Calculated properties

[r²SCAN] magnesium monoxide (MgO), H–N defect pair (H_i–N_O), net charge 0 e (remark: such values missed their lab check, which had only other elements; the frozen core may make Mg's shifts 10 to 20% too large): initial-state chemical shift of the Mg 2p binding energy with respect to the defect-free host, averaged over 3 atoms located 2.0 Å from the center of the defect = 0.07 eV, initial-state chemical shift of the Mg 2p binding energy with respect to the defect-free host, averaged over 3 atoms located 2.4 Å from the center of the defect = -0.14 eV, Mg 2p initial-state CLS (binding-energy scale, perfect-crystal reference) of one atom at a distance of 3.1 Å from the defect centre = 0.00 eV